First-principles data

formula  space group  system  functional  remark  result
Ce-doped polar orthorhombic HfO2 (Pca2₁) with Ce on 6.25% of cation sites  -  in-plane cell vectors of the polar phase's (111) plane scaled by -3% biaxial strain, own orientation of lowest energy, one special quasi-random Hf30Ce2O64 cell  DFT-r2SCAN  not checked against measurements  shortest pseudocubic lattice parameter 5.020 Å; intermediate pseudocubic lattice parameter 5.045 Å; longest pseudocubic lattice parameter 5.193 Å
gaseous YCl  -  -  ωB97M-V//PBE0-D3(BJ)  -  relative energy of the triplet state (singlet = 0) 70.5 kJ/mol
Sc substituting for Al at the Σ11 (113)[1-10] symmetric tilt grain boundary in L12 Al3Sc  -  0.9 at/nm² of solute  DFT-r2SCAN  -  closest Sc-Al approach 2.90 Å; smallest distance between two Sc atoms 3.06 Å; Bader charge on the scandium solute 1.29 e; increase in normal expansion over the pure, solute-free grain boundary 0.05 Å
the reaction SiCl2I* → SiCl2* + I* on Si-terminated tetragonal MoSi2(112)  -  -  rev-vdW-DF2  -  d(Si–I) at the transition state for the bond being cleaved 3.05 Å; ν‡ (magnitude of the imaginary frequency, fixed slab) 11 1/cm; net charge on the adsorbate at the saddle point (Bader partitioning) -0.50 e; ZPE correction to the forward barrier -0.02 eV
gas-phase reaction e + AsHCl2 → AsHCl + Cl⁺ + 2e  -  -  CCSD(T)//ωB97X-D3(BJ)  not checked against measurements  thermochemical threshold Eth(0 K) 16.01 eV
C  Fd-3m  in hydrostatic tension  DFT-r2SCAN  -  dilatation (V − V0)/V0 at mean linear strain εm = 0.8% 2.4 %; dilatation (V − V0)/V0 at mean linear strain εm = 2% 6.1 %; dilatation (V − V0)/V0 at mean linear strain εm = 4% 12.5 %; dilatation (V − V0)/V0 at mean linear strain εm = 6% 19.1 %; dilatation (V − V0)/V0 at mean linear strain εm = 8% 26.0 %; dilatation (V − V0)/V0 at mean linear strain εm = 10% 33.1 %
low quartz (O2Si)  -  iron at an interstitial site, total spin moment of 3 μB in the -1 charge state and 2 μB in the -2 charge state, with a metastable structure in the -2 charge state  DFT-r2SCAN  one vibration describes it poorly; the carrier changes its orbital on the way; such barriers missed their lab check, and real ones can be far lower  classical electron capture barrier at charge -1 from the configuration coordinate diagram 0.90 eV
N dangling bond (backed by two Si) near the interface of Si4O5N2 on Si(001)  -  at a depth of 4.5 Å in amorphous Si4O5N2 from interface 2  DFT-HSE06  one site in one model  net magnetic moment (spin only) in charge state 0 1 μ_B; shortest bond length of the N atom, to Si, charge state 0 1.73 Å; atomic charge of N in the intrinsic atomic orbital basis, charge state 0 -0.78 e; Hirshfeld spin population of the most spin-polarized atom, N, charge state 0 0.76 μ_B